H/Ge(100)-(2×1) with H-Ge-Ge-H dimers, etch step (*Ge)GeI3 → *GeI + GeI2(g) (GeI2 leaving; once the site has reacted with 2 HI), periodic slab with a lateral area of 1.28 nm² by transition-state theory on r2SCAN+rVV10 (remark: this method missed its lab check on barriers; the products lie above the transition state) -> log10(k/s⁻¹) for barrier crossing at 25 °C 3.0, log10(k/s⁻¹) for barrier crossing at 250 °C 7.3, log10(k/s⁻¹) for barrier crossing at 600 °C 9.6
amorphous In-Ga-Zn oxide (In:Ga:Zn = 5:1:6), In atom (with a share of the trapped electrons; neighbours O at 2.10, 2.11, 2.23 and 2.25 Å; nearest metal In at 2.88 Å; 2.35 Å from the defect) at an O vacancy with one H 2.5 Å away (charge -1; as H on metal; the missing O was bonded to 3 In; the metals nearest to the vacant site are In at 1.9 Å, In at 2.2 Å, In at 2.4 Å, In at 2.5 Å and Ga at 3.6 Å) by LAK on r2SCAN geometries (remark: such values missed their lab check, which had only other elements; a learned potential made the glass; it may ionize in a larger cell; metals trap two of the electrons, and in HSE06 such forms are almost never as stable as charge +1; includes a lasting rearrangement of the glass) -> quadrupole coupling constant C_Q of ¹¹⁵In 263 MHz, ηQ 0.48
splitting of InCl2(H2O)-OIn(OH)2(H2O) (In2O3 model cluster) at the In–O bond by H2O2 (its O–O bond remaining unbroken) under aqueous conditions, with 3 extra explicit water molecules and 1 M etchant, route where the new group first attaches to the metal by PBE0-D3(BJ)/SMD//B3LYP-D4 (remark: this method missed its lab check; includes the metal's uptake of water; the metal may hold too few waters; forms with a further bridge, which can be much lower, were left out) -> ΔG of the reactant complex vs. separated reactants (25 °C) -30.9 kJ mol⁻¹, Gibbs energy of activation Δ‡G for TS1 measured from the isolated reactants (formation of the In-O bond, 25 °C) -13.1 kJ mol⁻¹, ΔG of the first intermediate (bond unbroken, new non-aqua ligand on the metal) vs. separated reactants at 25 °C -27.9 kJ mol⁻¹, Gibbs free energy of the second intermediate (bond intact, new non-water ligand on the metal) relative to the separated reactants at 25 °C -24.1 kJ mol⁻¹, G_rel of the 3rd TS (In-O bond-breaking step, T = 25 °C, zero at isolated reactants) 3.4 kJ mol⁻¹, ΔG(separated reactants → product complex) at 25 °C -13.0 kJ mol⁻¹
gas-phase dissociation BCl2(iPr-amd)⁻ → BCl(iPr-amd) + Cl⁻, iPr-amd: N,N'-diisopropylacetamidinato by ωB97M-V//ωB97X-D3(BJ) (remark: not checked against measurements) -> dissociation energy at 0 K 1.04 eV